DFT results

| Formula | System | Functional | Remark | Reaction threshold energy from thermochemistry at 0 K [eV] |
|---|---|---|---|---|
| reaction SiFClI(g) + e⁻ → SiClI⁺(g) + F(g) + 2e⁻ | - | ωB97M-V//ωB97X-D3(BJ) | not checked against measurements | 13.67 |
| the gas-phase ion-pair formation e⁻ + CuCl(CO) → Cu(CO)⁺ + Cl⁻ + e⁻ | - | CCSD(T)//ωB97X-D3(BJ) | not checked against measurements | 8.15 |
| gas-phase dissociative ionization e⁻ + AlCl2(OSiMe3) → AlCl(OSiMe3)⁺ (rearranged) + Cl + 2 e⁻ | - | ωB97M-V//ωB97X-D3(BJ) | not checked against measurements | 11.73 |
| reaction GeCl(OH)(g) + e⁻ → Ge(OH)⁺(g) + Cl(g) + 2e⁻ | - | PBE0-D3(BJ)//ωB97X-D3(BJ) | not checked against measurements | 11.20 |
| gas-phase ion-pair formation e⁻ + VMe4 → VMe3⁺ (rearranged) + CH3⁻ + e⁻ | - | r²SCAN-D4//ωB97X-D3(BJ) | not checked against measurements | 9.20 |
| gas-phase dissociative electron attachment e⁻ + SiBr(OMe)3 → Si(OMe)3 + Br⁻ | - | r²SCAN-D4//ωB97X-D3(BJ) | not checked against measurements | 0.99 |
| gas-phase ion-pair formation e⁻ + GeH3(NEt2) → GeH3⁻ + NEt2⁺ (rearranged) + e⁻ | - | B2GP-PLYP-D3(BJ)//ωB97X-D3(BJ) | not checked against measurements | 6.56 |
| dissociative electron attachment to gas-phase GeOCl2 yielding Cl⁻ and GeOCl | - | r²SCAN-D4//ωB97X-D3(BJ) | not checked against measurements | -0.30 |
| gas-phase electron-impact dissociative ionization CaF2 + e⁻ → F⁺ + CaF + 2e⁻ | - | r²SCAN-D4//ωB97X-D3(BJ) | not checked against measurements | 23.53 |
| gas-phase ion-pair dissociation e⁻ + SiOCl → SiO⁺ + Cl⁻ + e⁻ | - | r²SCAN-D4//ωB97X-D3(BJ) | not checked against measurements | 9.99 |
| gas-phase dissociative electron attachment e⁻ + Ru(cod)(CO)2 → Ru(CO)2⁻ + cod | cod: 1,5-cyclooctadiene | r²SCAN-D4//ωB97X-D3(BJ) | not checked against measurements | 1.39 |
| electron-attachment-induced OH loss from gas-phase PH(OH) giving PH⁻ | - | B2GP-PLYP-D3(BJ)//ωB97X-D3(BJ) | not checked against measurements | 2.84 |
| the gas-phase dissociative electron attachment e⁻ + Ge(SiMe3)Cl3 → Ge(SiMe3)Cl2⁻ + Cl | - | PBE0-D3(BJ)//ωB97X-D3(BJ) | not checked against measurements | 1.36 |
| the gas-phase dissociative electron attachment e⁻ + GaH3(AsH3) → GaH3⁻ + AsH3 | - | ωB97M-V//ωB97X-D3(BJ) | not checked against measurements | 0.08 |
| gas-phase dissociative electron attachment e⁻ + Zr(NMe2)(OH)2 → Zr(OH)2⁻ + NMe2 | - | PBE0-D3(BJ)//ωB97X-D3(BJ) | not checked against measurements | 3.48 |
| gas-phase ion-pair dissociation e⁻ + CH2FCF3 → CF3CHF⁺ + H⁻ + e⁻ | parent molecule: 1,1,1,2-tetrafluoroethane | ωB97M-V//ωB97X-D3(BJ) | not checked against measurements | 13.08 |
| the gas-phase dissociative electron attachment e⁻ + SiFClBr2 → SiFBr2⁻ + Cl | - | CCSD(T)//ωB97X-D3(BJ) | not checked against measurements | 1.72 |
| gas-phase ion-pair formation e⁻ + Hf(MeCp)(NMe2) → Hf(MeCp)⁺ + NMe2⁻ + e⁻ | - | B2GP-PLYP-D3(BJ)//ωB97X-D3(BJ) | not checked against measurements; a ground state's spin is unsure | 9.34 |
| gas-phase dissociative electron attachment e⁻ + CH2=CMeCOOMe → CH3C(CH2)CO2 + CH3⁻ | parent molecule: methyl methacrylate | CCSD(T)//ωB97X-D3(BJ) | not checked against measurements | 3.67 |
| the gas-phase dissociative electron attachment e⁻ + ZrH2Cl2 → ZrH2Cl⁻ + Cl | - | B2GP-PLYP-D3(BJ)//ωB97X-D3(BJ) | not checked against measurements; a ground state's spin is unsure | 4.26 |
| gas-phase dissociative electron attachment e⁻ + HfCp(OMe) → HfCp⁻ + OCH3 | - | r²SCAN-D4//ωB97X-D3(BJ) | not checked against measurements | 4.62 |
| electron-attachment-induced O2CH loss from gas-phase Sr(O2CH)2 giving Sr(O2CH)⁻ | - | ωB97M-V//ωB97X-D3(BJ) | not checked against measurements | 4.91 |
| gas-phase dissociative electron attachment e⁻ + GaMe(tBu) → Ga(tBu) + CH3⁻ | - | CCSD(T)//ωB97X-D3(BJ) | not checked against measurements | 1.38 |
| gas-phase dissociative ionization e⁻ + MoCl(OMe) → Mo(OMe)⁺ + Cl + 2 e⁻ | - | B2GP-PLYP-D3(BJ)//ωB97X-D3(BJ) | not checked against measurements | 11.40 |
| gas-phase dissociative electron attachment e⁻ + AsH(iPr) → AsH + iPr⁻ | - | ωB97M-V//ωB97X-D3(BJ) | not checked against measurements | 2.58 |
| gas-phase ion-pair formation e⁻ + SiMe3(NMe2) → SiMe2(NMe2)⁺ + CH3⁻ + e⁻ | - | PBE0-D3(BJ)//ωB97X-D3(BJ) | not checked against measurements | 9.26 |
| gas-phase electron-impact dissociative ionization Nb(O)H + e⁻ → O⁺ + NbH + 2e⁻ | - | r²SCAN-D4//ωB97X-D3(BJ) | not checked against measurements | 21.29 |
| gas-phase dissociative electron attachment e⁻ + TeH(NEtMe) → TeH⁻ + NEtMe | - | B2GP-PLYP-D3(BJ)//ωB97X-D3(BJ) | not checked against measurements | -0.29 |
| the gas-phase dissociative ionization e⁻ + AlCl(NH2)2 → AlCl(NH2) + NH2⁺ + 2 e⁻ | - | PBE0-D3(BJ)//ωB97X-D3(BJ) | not checked against measurements | 15.46 |
| gas-phase electron-impact dissociative ionization GaCl(PH3) + e⁻ → Cl⁺ + Ga(PH3) + 2e⁻ | - | CCSD(T)//ωB97X-D3(BJ) | not checked against measurements | 17.57 |
| gas-phase dissociative ionization e⁻ + B(OMe)2 → B(OMe) + OCH3⁺ (rearranged) + 2 e⁻ | - | r²SCAN-D4//ωB97X-D3(BJ) | not checked against measurements | 11.21 |
| process e⁻ + TaCl(OH) → TaCl + OH⁻ (dissociative attachment, gas phase) | - | ωB97M-V//ωB97X-D3(BJ) | not checked against measurements; includes a large, rough spin-orbit shift; a ground state's spin is unsure | 3.71 |